r2SCAN+rVV10 predicts that Rb$_4$Ce$_3$PuSe$_8$ (R$\bar{3}$m) has a CBM effective mass of 15.00 m_e. DFT-r2SCAN predicts that Y$_3$Au$_3$Zn$_8$ (C2/m) has a DOS(E$_F$) of 0.46 per eV per atom. DFT-r2SCAN gives FeNiAu (Imm2) a magnetic moment at the Fe site of 3.24 μ_B, a magnetic moment at the Ni site of 0.75 μ_B and a magnetic moment at the Au site of 0.07 μ_B. DFT-r2SCAN gives YRhSn (P$\bar{6}$2m) a shortest Rh–Sn distance of 2.75 Å and a shortest Y–Rh distance of 2.98 Å.